With PBEsol, we obtain for randomly placed In atoms on Ru sites in RuAl in Pm-3m (2.8 per 100 lattice sites, or 6% of the Ru sites) a shortest distance from In to the nearest In of 3.18 Å, a shortest distance from In to the nearest Ru of 2.74 Å, a shortest distance from In to the nearest Al of 2.65 Å, a shortest distance from Ru to the nearest Ru of 2.87 Å, a shortest distance from Ru to the nearest Al of 2.42 Å and a shortest distance from Al to the nearest Al of 2.66 Å.